## MgZnBe2Se4 (space group Pm)
r2SCANh results
formation energy from the elements: -1.0 eV atom⁻¹

## LiMnNiSi (space group F-43m)
r²SCAN results
formation energy from the elements: -0.4 eV atom⁻¹

## GdBi2O4F (space group P2/m)
r²SCAN results
formation energy from the elements: -2.3 eV atom⁻¹

## Zr2Cu6P5 (space group I4/mmm)
r²SCAN results
formation energy from the elements: -0.4 eV atom⁻¹

## TlAuI2 (space group C2/m)
HSE06 results
formation energy from the elements: -0.4 eV atom⁻¹

## RbAlSb2 (space group P21)
r2SCAN+rVV10 results
formation energy from the elements: -0.4 eV atom⁻¹

## HfOBr2 (space group P63/mmc)
r2SCAN+rVV10 results
formation energy from the elements: -2.3 eV atom⁻¹

## La3Al (space group Pm-3m)
r²SCAN results
formation energy from the elements: -0.2 eV atom⁻¹

## zirconium mononitride (space group P63/mmc), no spin
r²SCAN results
formation energy from the elements: -1.8 eV atom⁻¹
measured: ZrN (cubic, Fm-3m): formation enthalpy = -366 kJ/mol

## FeCoIr2 (space group P2/m)
r²SCAN results
formation energy from the elements: -0.1 eV atom⁻¹

## Na3TcO5 (space group R-3m)
r²SCAN results
formation energy from the elements: -1.6 eV atom⁻¹

## U2ScRh5B2 (space group P4/mbm)
r²SCAN results
formation energy from the elements: -0.7 eV atom⁻¹

## GdIr3B2 (space group P6/mmm)
r²SCAN results
formation energy from the elements: -0.7 eV atom⁻¹

## NaGaV2Cl6 (space group P312)
r2SCAN+U results
formation energy from the elements: -1.5 eV atom⁻¹

## Sc2Pt2In (space group Immm)
r²SCAN results
formation energy from the elements: -1.1 eV atom⁻¹

## LiFe5O8 (space group F-43m)
r²SCAN results
formation energy from the elements: -1.7 eV atom⁻¹